First-principles data

formula; case; theory; remark; result
low-density amorphous InGaZnO4 (4.75 g/cm³); "O atom (bonded to 2 In and 1 Ga; 2.91 Å from the defect) at interstitial H (charge -1; as a hydroxyl; nearest metals Zn at 2.6 Å, In at 2.8 Å, In at 2.8 Å, Zn at 2.9 Å and Zn at 3.1 Å)"; LAK on r²SCAN geometries; "such values missed their lab check; a learned potential made the glass; it may ionize in a larger cell; metals trap two of the electrons, and in HSE06 such forms are almost never as stable as charge +1"; ¹⁷O quadrupolar coupling constant C_Q 4.06 MHz
amorphous gallium zinc oxide with an atomic Ga:Zn ratio of 1:2; "O atom (neighbours Ga at 1.81 Å (which has 4 O), Zn at 1.91 Å (4 O), Zn at 1.93 Å (4 O); 3.76 Å from the defect) at an O vacancy (charge 0; the missing O was bonded to 2 Ga and 1 Zn; nearest metals Ga at 1.6 Å, Ga at 1.6 Å, Zn at 2.9 Å, Zn at 3.4 Å and Zn at 3.4 Å)"; HSE06 on r²SCAN geometries; "such values missed their lab check; a learned potential made the glass; includes a lasting rearrangement of the glass"; "¹⁷O quadrupolar coupling constant C_Q 5.86 MHz; asymmetry parameter η of the electric field gradient tensor 0.22"
amorphous In-Ga-Zn oxide (In:Ga:Zn = 5:1:6); "O atom (bonded to 1 In and 3 Zn; 2.51 Å from the defect) at interstitial H (charge -1; as H on metal; nearest metals Zn at 1.7 Å, Zn at 1.7 Å, Zn at 1.8 Å, In at 2.9 Å and Zn at 3.3 Å)"; LAK on r²SCAN geometries; "such values missed their lab check; a learned potential made the glass; usually not the lowest form at this charge; includes a lasting rearrangement of the glass"; ¹⁷O quadrupolar coupling constant C_Q 2.61 MHz
In-Ga-Zn oxide (amorphous, 2:1:3 metal atomic ratio); O atom (bonded to 1 In and 2 Zn at 1.84 to 2.11 Å), defect-free, melt-quenched sample 2; HSE06 on r²SCAN geometries; "such values missed their lab check; a learned potential made the glass"; ¹⁷O quadrupolar coupling constant C_Q 4.19 MHz